Simulation summary

cubic SrTiO3 (Pm-3m), La substituting for Sr, 1 in 8 | GGA-PBE (remark: doubtful) | net μ_spin per cell: 0.109 μB | maximum site-projected spin moment: 0.014 μB
NbN (I41md), (110) surface, 6.1 Å film | BLYP (remark: doubtful: it includes the strain energy of another functional's geometry) | surface energy γ: 2.22 J/m²
monoclinic FeCo₂Pt₃ intermetallic (C2/m), (010) face, 3.8 Å thick film | GGA-PBE | magnetic moment: 1.45 μB per atom
orthorhombic Mo₂CSi (Pmn2₁) | LDA | N(E) within ~0.2 eV of EF: 0.587 states/eV per atom
D023 Al₃Hf (I4/mmm), (100) face, 7.9 Å thick film | LDA | surface energy γ: 1.95 J/m²
tetragonal hafnium zirconium selenide HfZrSe₄ (I4̄m2), (100) face, 10.5 Å thick film | LAK (remark: doubtful: it includes the strain energy of another functional's geometry) | surface energy γ: 0.17 J/m²
tetragonal Ni₂LuB₂C (I4/mmm), (100) face, 5.2 Å thick film | r²SCAN | WF: 4.25 eV
Hf2PSeSCl, sheet | HSE | calculated band gap: 0.77 eV
orthorhombic hafnium zirconium titanium nitride HfZrTiN₃ (Imm2) | MACE-MPA-0 (machine-learned potential) | minimum optical phonon frequency ω_min at the Γ point (imaginary modes negative): 110.6 1/cm
TiMo3CN (Imm2), (100) surface, 6.4 Å film | LDA | WF: 4.41 eV
rhombohedral InSbTe₃ (R3m), ultrathin sheet, 1L | vdW-DF2 | calculated direct band gap: 1.023 eV
HfNi2Si2 (I4/mmm) | GGA-PBEsol | N(E) within ~0.2 eV of EF: 0.520 states/eV per atom